Calculated properties

crystal & space group & case & method & remark & frequency of the lowest Γ-point optical mode (negative values denote imaginary frequencies) [cm-1] \\
\hline
hafnium titanium carbide (HfTiC) & No. 65 & - & DFT-PBE & - & 69.13 \\
ordered CuIn0.5Al0.5O2 & No. 164 & - & DFT-PBEsol & - & 45.47 \\
intermetallic CaBeTiPb2 & No. 129 & - & SevenNet-0 (machine-learned potential) & - & 31.35 \\
lanthanum silver fluoride (LaAgF4) & No. 166 & - & SevenNet-l3i5 (machine-learned potential) & - & 45.51 \\
platinum sulfide (PtS2) & No. 164 & two-dimensional structure, 3 monolayers & PBE+D3(BJ) & - & 23.22 \\
Ga2Al2SiO8 & No. 12 & - & MACE-MPA-0+D3(BJ) (machine-learned potential) & - & 111.2 \\
B2NP & R3m & - & PET-OMat-S (machine-learned potential) & - & 292.6 \\
ordered W0.75Mo0.25Si2 & No. 65 & - & DFT-PBE & - & 115.9 \\
strontium cadmium zinc arsenide (SrCdZnAs2) & No. 156 & - & PET-OMAD-S (machine-learned potential) & - & 63.13 \\
In3Al2As4Sb & Cm & - & PET-OMat-S (machine-learned potential) & - & 48.46 \\
LiSbSe2 & No. 129 & - & PBE+D3(BJ) & - & 10.02 \\
indium gallium aluminum arsenide (InGaAlAs3) & No. 156 & - & DFT-PBE & - & 43.81 \\
intermetallic CoAg & No. 187 & - & DFT-PBE & - & 88.57 \\
titanium chromium nitride (Ti2CrN3) & No. 139 & - & PET-OMat-S (machine-learned potential) & - & 109.5 \\
Ni2ZnGa & P4/mmm & - & SevenNet-0 (machine-learned potential) & doubtful: it relaxed to a cell whose proportions differ from the given one's by over 8% & 117.3 \\
mercury zinc telluride (HgZn2Te3) & No. 156 & - & Stillinger-Weber (force field) & - & 37.43 \\
In3Ga2As3Sb2 & R3m & - & DFT-PBEsol & - & 24.87 \\
ordered InTe0.5Se0.5 & No. 123 & - & DFT-PBE & - & -40.65 \\
half-Heusler TiNiSi & - & - & SevenNet-l3i5 (machine-learned potential) & - & 282.0 \\
iridium nickel silicide (IrNiSi2) & No. 26 & - & DFT-PBE & - & 114.4 \\
zirconium molybdenum nitride (ZrMoN2) & No. 187 & - & DFT-PBEsol & - & 175.3 \\
TiNbCN & P4/mmm & - & DFT-PBE & - & 227.1 \\
palladium nickel germanide (PdNiGe2) & No. 31 & - & DFT-PBEsol & - & 89.80 \\
FePtNi & Imm2 & - & EAM (force field) & - & 109.9 \\
Ti2IrNiSi2 & Pmn21 & - & MACE-MPA-0 (machine-learned potential) & - & 91.88 \\
ordered Ga0.4Al0.6P0.4As0.6 & No. 44 & - & PET-OMat-S+D3(BJ) (machine-learned potential) & - & 63.92 \\
intermetallic CoPd2Ni & No. 25 & - & MACE-MPA-0 (machine-learned potential) & - & 111.4 \\
W4MoS10 & Cm & - & MACE-MPA-0+D3(BJ) (machine-learned potential) & - & 51.60 \\
InGaNAs & P3m1 & - & DFT-PBE & - & 47.73 \\
intermetallic CoNi2Cu & No. 25 & - & SevenNet-0 (machine-learned potential) & - & 109.9 \\
ordered Ta0.5Nb0.5N & No. 187 & - & DFT-PBE & - & 141.3 \\
ordered Hf0.5Zr0.5NiSn & No. 160 & - & DFT (LDA) & - & 117.1 \\